Calculated properties

With DFT-PBE, we obtain for MnNi6Ge4Si2 (P6/mmm) a magnetic moment of 0.0 μB per atom.